Computed values

## (101) surface of α-cristobalite SiO2 bearing 2.4 trimethylsiloxy and 2.4 OH groups per square nanometer, Ti atom (bonded to 4 Br, and to O of the surface) of intact adsorbed TiBr4, at a coverage of 0.61/nm²
r2SCAN ΔSCF on r2SCAN+rVV10 geometries results
remark: not checked against measurements; one of several forms of this termination; less sure for a transition metal in a compound
ΔBE_initial(Ti 2p3/2) vs. Ti bonded to 4 Br in TiBr4(g): -0.47 eV